1. Ag3LaO5Sn in P1, #1: r2SCAN+rVV10 magnetization M 0.0 μ_B/atom
2. AgF3H2(10-1) slab in C2/c, #15: DFT-r2SCAN E_surf 0.1 J m-2
3. OZr3(130) slab in Cmmm, #65: DFT-r2SCAN E_surf 1.9 J m-2
4. AsZr3 in I4/mmm, #139: DFT-r2SCAN atomic volume 21 Å³/atom
5. AlCo4La(100) slab in Cmmm, #65: DFT-r2SCAN work function Φ 3.6 eV
6. O6Re2Tc in P-31m, #162: DFT-r2SCAN atomic volume 11 Å³/atom
7. SrY2S2F4 in I4/mmm: DFT-HSE06 theoretical E_g (direct) 2.74 eV, theoretical fundamental gap including spin–orbit effects 2.70 eV
8. Cs2SnGeCl6 in Fm-3m: HSEsol atomic volume 31 Å³/atom
9. isokite (CaFMgO4P): DFT-HSE06 theoretical E_g (direct) 7.69 eV
10. La2O5Pt in C2/c, #15: DFT-r2SCAN mass density 8.03 g/cm³, energy above the lowest-energy combination of other phases 60 meV/atom, crystal binding energy relative to isolated atoms 6.03 eV per atom
11. BLa7 in C2/m, #12: DFT-r2SCAN magnetization M 0.0 μ_B/atom
12. CdCu3S5Sb in Pnma, #62: r2SCAN+rVV10 mass density 4.88 g/cm³, energy above the lowest-energy combination of other phases 58 meV/atom, crystal binding energy relative to isolated atoms 3.55 eV per atom, electronic DOS g(E_F) 0.43 per eV per atom